Simulation summary

C32H20B2F20P2 in #2 was studied in r2SCAN+rVV10, where its average Bader charge of C equals 0.25 e, its average Bader charge of H equals 0.04 e, its average Bader charge of B equals 1.43 e, its average Bader charge of P equals 0.87 e and its average Bader charge of F equals -0.67 e.

Mn2FeAs2 in #72 was studied in r2SCAN, where its average Bader charge of Mn equals 0.94 e, its average Bader charge of Fe equals 0.28 e and its average Bader charge of As equals -1.08 e.

Within r2SCAN, Rh4PdGa3 in P4/mmm is found to have a reflectance at 450 nm of 53 %, a reflectance at 550 nm of 55 %, a reflectance at 633 nm of 57 % and a reflectance at 650 nm of 57 %.

Within r2SCAN, Pd8GaSb2 in #71 is found to have a volume per atom of 16.4 A^3/atom.

Within r2SCAN, La4RuPt in #15 is found to have a La–Ru nearest-neighbor distance of 2.65 angstrom and a La–Pt nearest-neighbor distance of 3.07 angstrom.

orthorhombic ScRuSi was studied in r2SCAN, where its shear modulus G equals 57.6 GPa, its E equals 155 GPa, its Poisson's ratio (μ) equals 0.34, its density equals 6.04 g cm⁻³, its bulk modulus under hydrostatic loading equals 162 GPa and its universal anisotropy index (5G_V/G_R + K_V/K_R − 6) equals 0.63.

DyPo in #225 was studied in r2SCAN+rVV10, where its density of states at the Fermi level with spin-orbit coupling equals 0.64 per eV per atom.

Within r2SCAN, Zr4C2Sb in #63 is found to have a CIELAB lightness L* of 71, a colour parameter a* of 4, a CIELAB b* of -1 and a CIELAB chroma of 5.

cristobalite-type GeO2 in #92 was studied in r2SCAN, where its energy separation ΔE to the next valence band equals 0.27 eV.

RaMg2(AsO4)2 in #148 was studied in r2SCAN shifted to the HSE06 gap, where its real part of the refractive index at 589 nm with the electric field perpendicular to c equals 1.74 and its refractive index at 589 nm for light polarized along c equals 1.73.

Within r2SCAN, MnScInS3 in #63 is found to have an electron effective mass for density of states calculations of 2.3 m₀, a N_c at 300 K of 9e+19 cm^-3, an energy separation to the next conduction band of the same spin of 0.00 eV, an effective hole mass of 0.62 m₀, a hole density-of-states effective mass of 0.79 m₀ and a N_v at 300 K of 1.7e+19 cm^-3.

Within r2SCAN, BaSr6Mg in #38 is found to have a Ba 5p electron count per atom (filled states) of 6.0 and a barium 5p band centre (filled states only, Fermi level at zero) of -14.57 eV.